(11$\bar{2}$0)-oriented ordered Ti$_{2}$CS$_{0.5}$Se$_{0.5}$ surface (space group P$\bar{6}$m2, No. 187), 8.0 Å film | GGA-PBEsol | density of states within about 0.2 eV of the Fermi energy 0.543 states/eV per atom
PdPt$_{3}$W$_{2}$ (space group Pmm2, No. 25), neutral oxygen interstitial ($\mathrm{O_{i}}$), 36-atom cell, from the pure elements | GGA-PBEsol | E$_{f}$ 1.12 eV
ordered Ga$_{0.4}$Al$_{0.6}$P$_{0.2}$As$_{0.8}$ (space group Imm2, No. 44), neutral gallium monovacancy (VGa) (next to 4 As), 30-atom cell, from the pure elements | LDA (remark: doubtful: it includes the strain energy of another functional's geometry) | E$_{f}$ 3.87 eV
ordered InP$_{0.75}$Sb$_{0.25}$ (space group P1, No. 1), germanium replacing antimony (GeSb) (site 1 of 2), 1 in 4 | PET-OMat-S+D3(BJ) (machine-learned potential) | substitution energy E$_{sub}$ 0.43 eV
fcc Fe (space group Fm-3m), Ag substituting for Fe, 1 in 27 | PBEsol+DMFT | largest local d moment surviving at long times in the paramagnet 1.776 μB | instantaneous d-shell moment (maximum over sites) 2.402 μB
As$_{3}$B$_{2}$In$_{2}$Sb (space group Cm, No. 8) | r²SCAN+SOC | density of states within about 0.4 eV of the Fermi energy 0.141 states/eV per atom
CoGaSc$_{2}$, (110) film, about 9 Å thick | GGA-PBEsol (remark: not the ground state) | magnetization M 0.00 μB/atom
GaHf$_{6}$InN (space group P3m1, No. 156) | r²SCAN+D3(BJ) | density of states within about 0.4 eV of the Fermi energy 0.746 states/eV per atom | energy relative to the composition-weighted average of Hf$_{6}$In$_{2}$N and Hf$_{6}$Ga$_{2}$N in their P$\bar{3}$m1 forms 10.27 meV per atom
Ru5Co3 (space group P3m1) | r²SCAN (remark: doubtful) | formation energy from the elements 0.13 eV per atom
BaPd$_{5}$ (space group P6/mmm, No. 191), potassium replacing barium (KBa), 1 in 6 | MACE-MPA-0 (machine-learned potential) | substitution energy E$_{sub}$ 2.29 eV
(110)-oriented half-Heusler AsLiZn surface (space group F$\bar{4}$3m, No. 216), 12.5 Å film | rev-vdW-DF2 | VBM depth below vacuum 4.15 eV
Sc3TiN4 (space group Cmmm), neutral N vacancy (next to 4 Sc and 2 Ti), 32-atom cell, from the pure elements | HSE (remark: doubtful: it includes the strain energy of another functional's geometry) | E$_{f}$ 3.76 eV
(100)-oriented BaNiP$_{2}$V surface (space group I$\bar{4}$m2, No. 119), 7.7 Å film | r²SCAN | surface energy γ 1.21 J m-2
Al$_{5}$As$_{3}$Se$_{3}$ (space group Pm, No. 6), neutral arsenic self-interstitial ($\mathrm{As_{i}}$), 33-atom cell, from the pure elements | HSE (remark: doubtful: it includes the strain energy of another functional's geometry) | E$_{f}$ 2.32 eV
CaCuMg (space group P$\bar{6}$2m, No. 189) | GGA-PBEsol | formation energy from the elements -0.10 eV per atom
Ag$_{8}$Ta (space group I4/mmm, No. 139) | TM | density of states within about 0.4 eV of the Fermi energy 0.633 states/eV per atom